Computed values

r2SCAN+rVV10 predicts that Al$_{2}$BiS$_{4}$ in No. 126 has a bulk modulus of 29 GPa.
DFT-r2SCAN gives the Sn$_{2}$CuCoHf$_{2}$(103) surface in No. 122 (spin polarization neglected) (remark: may be polar) a surface energy of 2.06 J/m2.
DFT-r2SCAN predicts that Al$_{5}$Mn$_{3}$ in No. 123 (spin polarization neglected) has a formation energy of -0.01 eV/atom.
r2SCAN+rVV10 gives ErAsSe in No. 129 (remark: 4f moments left out) a magnetic moment of 0.00 μB/atom.